First-principles data

- cubic V7Pt [Pm-3, #200]: DFT (PBE) magnetic moment 0.00 μB per atom
- KLuO2 [R-3m]: hybrid DFT (HSE06) calculated band gap 5.44 eV
- MgMoB4 [P6/mmm]: DFT (r2SCAN) volume 9.1 Å³ per atom
- ZrNiCuAs2 [P3m1]: DFT (PBE) volume 16.9 Å³ per atom
- Hg2Mo2O7 [P2/c]: DFT (r2SCAN) density 6.98 g/cm³, energy above competing phases -4 meV/atom, cohesive energy 4.55 eV/atom
- rhombohedral BiAlO3: hybrid DFT (HSE06) calculated least direct gap 4.14 eV
- ZIF-type Mg MOF with linker position 2 occupied by Br and both 4 and 5 by F: our DFT code (rVV10) static permittivity 2.18, density 1.50 g/cm³, largest sphere that fits 10.4 Å
- hexagonal ReOs3B4 [P-6m2, #187]: DFT (r2SCAN) volume 10.4 Å³ per atom
- K2SiF6:Mn⁴⁺: VASP and PySCF (embedded CASSCF) ⁴T2 absorption 2.656 eV, Stokes shift of ⁴T2 0.371 eV, emission energy 2.285 eV
- trigonal Bi2Hf4N3 [P-3m1, #164]: DFT (r2SCAN) formation energy -1.27 eV per atom
- SiO2: α-quartz with 3 O added, in charge state −2, structure 07cc50: DFT (r2SCAN) energy from the start -1.19 eV
- WTc2Ge [Fm-3m], (111) surface: r2SCAN+rVV10 surface energy 2.96 J/m²